First-principles data

## InGa5P3As3 (Cm)
SCAN results
formation energy referenced to the Cm phases of In2PAs and Ga2PAs: 15.12 meV/atom